Simulation summary

Within ωB97X-D3(BJ), the transition state for the insertion reaction Sn(CH3)4 + SiCl2 → Sn(SiCl2CH3)(CH3)3 in the gas phase (singlet PES) is found to have a Sn-C distance (breaking bond) of 2.40 Å, a Sn-C Mayer bond order (breaking bond) of 0.48, a Sn-Si distance (forming bond) of 2.70 Å, a Sn-Si Mayer bond order (forming bond) of 0.47, a Si-C distance (forming bond) of 2.22 Å and a Si-C Mayer bond order (forming bond) of 0.65.